Simulation summary

[r2SCAN] Fe4TlSb12 skutterudite: largest atomic moment = 1.74 μB, magnetisation = 0.00 T, size of the spin polarisation at Fermi level = 0.00 %, lead of parallel spins over the best other order = -72 meV per magnetic atom
[r2SCAN+U] ScTi3O6 (C2): formation energy = -3.3 eV per atom
[r2SCAN] AgCu2AsS4 (I-42m), (001) surface: ionization potential = 5.2 eV
[r2SCAN+rVV10] Cu4(SO4)Se (I-4): volume = 15 Å³ per atom
[r2SCAN] ZnBe2Si3N6 (C222): formation energy = -1.2 eV per atom
[r2SCAN+rVV10] Ta2VBi (Pm): volume = 21 Å³ per atom
[r2SCAN+rVV10] (001) Pr5As2O10Cl surface (C2/m): surface energy = 0.5 J/m²
[r2SCAN] Ga7Ge2 (I4/mmm): formation energy = 0.2 eV per atom